Computed values

According to DFT (r2SCAN), Be2Zr3ScB6 (P6/mmm) has a formation energy of -0.8 eV/atom. At the hybrid DFT (HSE06) level, SrSn3O4 (P-62c) shows a formation energy of -1.7 eV/atom. At the DFT (r2SCAN) level, Ti4Pd3CaO12 (Im-3) shows a formation energy of -2.5 eV/atom. According to DFT (r2SCAN), dicalcium stannide (I4/mmm) has a formation energy of -0.4 eV/atom.